DFT results

With GGA-PBEsol, we obtain for zinc-blende AlAs a density of 3.691 g/cm³, a mean distance to the nearest neighbour of 2.460 Å, a lattice constant a of 5.681 Å and a mean distance from the As site to its 4 nearest neighbours of 2.460 Å. When AlAs (F-43m) is measured, the density is 3.7 g/cm³ and a = 5.62 Å (zincblende, 298 K).
With GGA-PBEsol, we obtain for Na4HCl3 (Pm-3m) a density of 1.986 g/cm³, a mean distance to the nearest neighbour of 2.752 Å, a lattice constant a of 5.503 Å, a mean distance from Cl to its 6 nearest neighbours of 2.752 Å and a mean distance from H to its 6 nearest neighbours of 2.752 Å.
With GGA-PBEsol, we obtain for Pb2Cr (P6222) a density of 10.52 g/cm³, a mean distance to the nearest neighbour of 3.159 Å, a lattice constant a of 5.542 Å, a lattice constant c of 8.305 Å and a mean distance from the Pb site to its 10 nearest neighbours of 3.201 Å.
With GGA-PBEsol, we obtain for Si3HfCN3 (P4mm) a density of 7.011 g/cm³, a mean distance to the nearest neighbour of 1.913 Å, a lattice constant a of 2.828 Å, a lattice constant c of 9.380 Å and a mean distance from the Si site to its 6 nearest neighbours of 2.068 Å.
With GGA-PBEsol, we obtain for AlCuAg (F-43m) a density of 6.646 g/cm³, a mean distance to the nearest neighbour of 2.525 Å, a lattice constant a of 5.831 Å and a mean distance from the Ag site to its 4 nearest neighbours of 2.525 Å.
With GGA-PBEsol, we obtain for NaCl-type HfC (-3% axial strain in the [001] direction) a density of 13.21 g/cm³, a mean distance to the nearest neighbour of 2.234 Å, a shortest distance from C to its first shell of neighbours of 2.234 Å, a longest distance from C to its first shell of neighbours of 2.315 Å and a mean transverse strain of 0.511 %. In the lab, unstrained HfC (NaCl type, Fm-3m) shows a density of 12.6 g/cm³.
Calculations on erlichmanite (OsS2) with GGA-PBEsol yield a density of 9.576 g/cm³, a mean distance to the nearest neighbour of 2.281 Å, a lattice constant a of 5.609 Å and a mean distance from the Os site to its 6 nearest neighbours of 2.342 Å. As measured, it has a density of 9.47 g/cm³ (cubic) and a = 5.62 Å (erlichmanite, approximate value).
With GGA-PBEsol, we obtain for Zr2HfN3 (P-3m1) a density of 9.559 g/cm³, a mean distance to the nearest neighbour of 2.254 Å, a lattice constant a of 3.205 Å, a lattice constant c of 7.868 Å and a mean distance from the Hf site to its 6 nearest neighbours of 2.243 Å.